Simulation summary

Compound & System & Theory & Remark & Electron affinity E$_{vac}$ − E$_{C}$ (bulk E$_{C}$, avg. of both faces) [eV] \\
\hline
substrate-free Hf$_{0.5}$Zr$_{0.5}$O$_{2}$ film 6 cation layers thick, cut parallel to the (100) plane of the monoclinic P21/c crystal & 2×1 slab model, Hf and Zr on alternating atomic planes, nothing adsorbed & one-shot HSE06 on r2SCAN+rVV10 orbitals and geometries & not checked against measurements; the k-mesh can miss a band edge & 3.12 \\
a free-standing (112) film of 16 cation layers cut from tetragonal (P42/nmc) HfO2 & indexed on a 3.6 × 3.6 × 5.2 Å cell, bare, held to its symmetry & one-shot HSE06 on r2SCAN+rVV10 orbitals and geometries & not checked against measurements; keeps its phase only while its symmetry is held; the k-mesh can miss a band edge & 0.50 \\